formula & theory & remark & thermochemical threshold at 0 K [eV] \\
\hline
the gas-phase ion-pair formation e⁻ + HfCl2(NH2) → HfCl(NH2)⁺ + Cl⁻ + e⁻ & CCSD(T)//ωB97X-D3(BJ) & not checked against measurements & 8.62 \\
gas-phase dissociative ionization e⁻ + GeHEt → GeH⁺ + C2H5 + 2 e⁻ & r2SCAN-D4//ωB97X-D3(BJ) & not checked against measurements & 10.32 \\